Formula, Symmetry, Case, Theory, Remark, Result
theta-Al2O3, -, "Ga(Al)–Mg(Al) complex, charge 0, spin 1/2, on the Al site with 4 O at a mean 1.77 Å and the Al site with 6 O at a mean 1.93 Å, about C1 symmetry", DD-PBE0 on HSE06 geometries, "HSE06, which gave the structure, may spread the hole too far", net spin on all the Al atoms -0.01 electrons; net spin on all the Ga atoms 0.00 electrons; net spin on all the Mg atoms 0.00 electrons; net spin on all the O atoms 1.02 electrons
wurtzite AlN, P63mc, "Be on Al's site next to Ca on Al's site, charge -1, spin 1/2, about C1 symmetry", PBEsol on HSE06 geometries, -, net spin on all the Al atoms 0.02 electrons; net spin on all the Be atoms 0.00 electrons; net spin on all the Ca atoms 0.05 electrons; net spin on all the N atoms 0.93 electrons